Calculated properties

With optB88-vdW//rev-vdW-DF2, we obtain for NCCN(ads) → CCN(ads) + N(ads) on the Ru(0001) surface (remark: the same calculation in rev-vdW-DF2 missed its lab check) a forward barrier E_a,fwd, referenced to the adsorbed reactant of 0.48 eV.
With r2SCAN+rVV10//rev-vdW-DF2, we obtain for breakdown of SiHN(CH₃)₂ already adsorbed on molybdenum (111) into N(CH₃)₂* and SiH* (remark: the same calculation in rev-vdW-DF2 missed its lab check) a forward barrier E_a,fwd, referenced to the adsorbed reactant of 0.56 eV.